Simulation summary

## Sb substituting for Si in atomic plane 3 of the interface between amorphous Ti₀.₃₃(Si,Ge)0.67 and Si₀.₅Ge₀.₅ (site 1, coordinated by 1 Ge and 3 Si, sample 3)
r2SCAN (VASP, relaxed) results
segregation energy E_seg from the bulk: -0.411 eV
change in electron barrier height (ΔΦB,n): -0.751 eV
excess volume introduced by the dopant: 6.41 Å3

## P for Si in plane 5 (site 1, with 4 Si as neighbours) at a contact of amorphous Ti0.50Si0.50 on Si, sample 3
r2SCAN (VASP, relaxed) results
segregation energy E_seg from the bulk: 0.0415 eV
change in electron barrier height (ΔΦB,n): -0.415 eV
excess volume introduced by the dopant: 0.672 Å3

## Al_Si at the a-Ti₀.₅₀Si₀.₅₀/Si contact (plane 3, site 1, 4 Si neighbours, sample 4)
r2SCAN (VASP, relaxed) results
segregation energy E_seg from the bulk: -0.518 eV
change in electron barrier height (ΔΦB,n): 0.507 eV
excess volume introduced by the dopant: 1.21 Å3

## Sb_Si at the a-Ti₀.₅₀Si₀.₅₀/Si contact (plane 2, site 1, 4 Si neighbours, sample 15)
PET-MAD (a learned potential, unrelaxed) results
segregation energy E_seg from the bulk: 0.216 eV

## As_Si at the a-Ti₀.₅₀Si₀.₅₀/Si contact (plane 2, site 1, 4 Si neighbours, sample 17)
r2SCAN (VASP, relaxed) results
segregation energy E_seg from the bulk: -0.746 eV
change in electron barrier height (ΔΦB,n): -0.201 eV
excess volume introduced by the dopant: 3.24 Å3

## atom of phosphorus inserted among 1 Ti, 2 Ge and 4 Si neighbours in a void of the amorphous Ti₀.₅₀(Si,Ge)0.50 contact film on Si₀.₅Ge₀.₅ (sample no. 14, site no. 1)
r2SCAN (VASP, relaxed) results
segregation energy E_seg from the bulk: 1.02 eV
change in electron barrier height (ΔΦB,n): 0.0189 eV
excess volume introduced by the dopant: 11.6 Å3

## Sb for Si in plane 2 (site 4, with 4 Si as neighbours) at a contact of amorphous Pt0.50Si0.50 on Si, sample 2
r2SCAN (VASP, relaxed) results
segregation energy E_seg from the bulk: -0.991 eV
change in electron barrier height (ΔΦB,n): -0.348 eV
excess volume introduced by the dopant: 10.0 Å3

## P_Si at the a-Pt₀.₅₀Si₀.₅₀/Si contact (plane 2, site 4, 4 Si neighbours, sample 2)
r2SCAN (VASP, unrelaxed) results
segregation energy E_seg from the bulk: -0.818 eV
change in electron barrier height (ΔΦB,n): -0.465 eV

## Ga impurity occupying Si site 5 in the amorphous Ti₀.₅₀Si₀.₅₀ contact film on Si (sample 6, neighbouring atoms: 6 Ti and 2 Si)
r2SCAN (VASP, relaxed) results
segregation energy E_seg from the bulk: -0.464 eV
change in electron barrier height (ΔΦB,n): 0.0164 eV
excess volume introduced by the dopant: 0.879 Å3

## Ga for Ge in plane 5 (site 3, with 1 Ge and 3 Si as neighbours) at a contact of amorphous Ti0.33(Si,Ge)0.67 on Si0.5Ge0.5, sample 4
r2SCAN (VASP, relaxed) results
segregation energy E_seg from the bulk: -0.283 eV
change in electron barrier height (ΔΦB,n): 0.949 eV
excess volume introduced by the dopant: 0.202 Å3

## boron replacing silicon at site 2 (surrounded by 3 Co and 4 Si) in atomic plane 1 of sample 1 of an amorphous Co₀.₅₀Si₀.₅₀ contact on silicon
r2SCAN (our DFT code, unrelaxed) results
segregation energy E_seg from the bulk: -0.472 eV
change in electron barrier height (ΔΦB,n): -0.00834 eV

## substitutional B on the Ge site coordinated by 1 Ti and 4 Ge (site 1) in an amorphous Ti₀.₃₃(Si,Ge)0.67 contact layer on Si₀.₅Ge₀.₅ (sample 2)
HSE06 with spin–orbit coupling results
segregation energy E_seg from the bulk: -0.0727 eV
change in electron barrier height (ΔΦB,n): 0.117 eV

## substitutional P on Si site 4 (1 Ni, 2 Ge and 2 Si neighbors) in plane 2 of the amorphous Ni₀.₅₀(Si,Ge)0.50/Si₀.₅Ge₀.₅ interface (sample 4)
r2SCAN (VASP, relaxed) results
segregation energy E_seg from the bulk: -1.07 eV
change in electron barrier height (ΔΦB,n): -0.155 eV
excess volume introduced by the dopant: 0.0118 Å3

## phosphorus replacing silicon at site 2 (surrounded by 3 Co and 4 Si) in atomic plane 1 of sample 1 of an amorphous Co₀.₅₀Si₀.₅₀ contact on silicon
PET-MAD (a learned potential, unrelaxed) results
segregation energy E_seg from the bulk: -0.057 eV

## In_Si at the a-Ti₀.₅₀Si₀.₅₀/Si contact (plane 3, site 2, 4 Si neighbours, sample 24)
PET-MAD (a learned potential, unrelaxed) results
segregation energy E_seg from the bulk: -0.0508 eV

## amorphous Ti₀.₅₀Si₀.₅₀ contact on Si (sample 4) with B at void site 2 of the film, next to 1 Ti and 2 Si atoms
HSE06 (our DFT code, unrelaxed) results
segregation energy E_seg from the bulk: 0.608 eV
change in electron barrier height (ΔΦB,n): 0.148 eV

## Se_Si at the a-Ni₀.₅₀Si₀.₅₀/Si contact (plane 1, site 1, 4 Si neighbours, sample 3)
PET-MAD (a learned potential, unrelaxed) results
segregation energy E_seg from the bulk: -1.01 eV

## selenium incorporated in the film on the Si site surrounded by 7 Ti and 2 Si atoms (site 3) in wide sample 3 of silicon contacted with amorphous Ti₀.₅₀Si₀.₅₀
PET-MAD (a learned potential, unrelaxed) results
segregation energy E_seg from the bulk: -1.02 eV

## P impurity occupying Si site 1 in the amorphous Ni₀.₅₀Si₀.₅₀ contact film on Si (sample 3, neighbouring atoms: 1 Ni and 3 Si)
HSE06 with spin–orbit coupling results
segregation energy E_seg from the bulk: -1.07 eV
change in electron barrier height (ΔΦB,n): -0.114 eV

## substitutional Se on the Si site (site 4, 4 Ti and 2 Ge neighbors) in the amorphous Ti₀.₅₀(Si,Ge)0.50 contact film on Si₀.₅Ge₀.₅ (sample 14)
HSE06 with spin–orbit coupling results
segregation energy E_seg from the bulk: -2.23 eV
change in electron barrier height (ΔΦB,n): 0.112 eV

## substitutional sulfur on silicon site 1 of atomic plane 1, surrounded by 1 Ti, 2 Ge and 2 Si, in wide sample 3 of an amorphous Ti₀.₅₀(Si,Ge)0.50 contact to Si₀.₅Ge₀.₅
PET-MAD (a learned potential, unrelaxed) results
segregation energy E_seg from the bulk: -1.16 eV

## S_Ge at the a-Ti₀.₅₀Ge₀.₅₀/Ge contact (plane 1, site 3, 4 Ge neighbours, sample 4)
PET-MAD (a learned potential, unrelaxed) results
segregation energy E_seg from the bulk: -0.602 eV

## Sn_Si at the a-Co₀.₅₀Si₀.₅₀/Si contact (plane 3, site 3, 4 Si neighbours, sample 2)
PET-MAD (a learned potential, unrelaxed) results
segregation energy E_seg from the bulk: -0.135 eV

## As replacing Ge at site 5 of an amorphous Ti₀.₃₃(Si,Ge)0.67 film in contact with Si₀.₅Ge₀.₅ (sample 2, coordination: 5 Ti, 1 Ge, 1 Si)
HSE06 with spin–orbit coupling results
segregation energy E_seg from the bulk: -1.18 eV
change in electron barrier height (ΔΦB,n): -0.0177 eV

## B impurity occupying Ge site 10 in the amorphous Ti₀.₅₀Ge₀.₅₀ contact film on Ge (sample 1, neighbouring atoms: 7 Ti and 1 Ge)
PET-MAD (a learned potential, unrelaxed) results
segregation energy E_seg from the bulk: 0.0929 eV

## Ga for Si in plane 2 (site 2, with 2 Ge and 2 Si as neighbours) at a contact of amorphous Ni0.50(Si,Ge)0.50 on Si0.5Ge0.5, sample 1
r2SCAN (VASP, relaxed) results
segregation energy E_seg from the bulk: -0.334 eV
change in electron barrier height (ΔΦB,n): 0.288 eV
excess volume introduced by the dopant: -0.704 Å3

## tin replacing silicon at site 3 (surrounded by 2 Zr and 4 Si) in atomic plane 2 of sample 2 of an amorphous Zr₀.₅₀Si₀.₅₀ contact on silicon
PET-MAD (a learned potential, unrelaxed) results
segregation energy E_seg from the bulk: 0.136 eV

## antimony replacing silicon at site 3 (surrounded by 2 Y and 3 Si) in atomic plane 1 of sample 2 of an amorphous Y₀.₃₃Si₀.₆₇ contact on silicon
PET-MAD (a learned potential, unrelaxed) results
segregation energy E_seg from the bulk: -1.06 eV

## In_Si at the a-Mo₀.₃₃Si₀.₆₇/Si contact (plane 2, site 1, 4 Si neighbours, sample 1)
HSE06 with spin–orbit coupling results
segregation energy E_seg from the bulk: -0.915 eV
change in electron barrier height (ΔΦB,n): 0.303 eV

## Sn_Si at the a-Pt₀.₅₀Si₀.₅₀/Si contact (plane 4, site 1, 4 Si neighbours, sample 3)
PET-MAD (a learned potential, unrelaxed) results
segregation energy E_seg from the bulk: 0.0229 eV

## In substituting for Si in atomic plane 2 of the interface between amorphous Ni₀.₅₀(Si,Ge)0.50 and Si₀.₅Ge₀.₅ (site 2, coordinated by 2 Ge and 2 Si, sample 1)
r2SCAN (VASP, relaxed) results
segregation energy E_seg from the bulk: -0.454 eV
change in electron barrier height (ΔΦB,n): 0.246 eV
excess volume introduced by the dopant: 4.55 Å3

## Al for Si in plane 5 (site 1, with 2 Ge and 2 Si as neighbours) at a contact of amorphous Ti0.33(Si,Ge)0.67 on Si0.5Ge0.5, sample 3
r2SCAN (VASP, relaxed) results
segregation energy E_seg from the bulk: 0.011 eV
change in electron barrier height (ΔΦB,n): 1.16 eV
excess volume introduced by the dopant: 2.65 Å3